Calculated properties

formula; symmetry; system; theory; result
BiSbSeTe2; C2/m; two-dimensional crystal, 1-layer-thick film; PBE+D3(BJ); formation enthalpy -0.2 eV/atom
Zr2AlAsTe2; P-4m2; substitutional Ge on the As site (Ge_As), x_Ge = 25%; r²SCAN+rVV10; density of states within about 0.4 eV of the Fermi energy 0.210 states/eV per atom
Na2TeO3; Pma2; (100) surface plane, 15.9 Å thin film; r²SCAN; surface energy γ 0.4 J/m2
Hf2Zr3N5; C2/m; neutral N interstitial, 30-atom cell; PBE; maximum host-atom displacement Δr_max 0.315 Å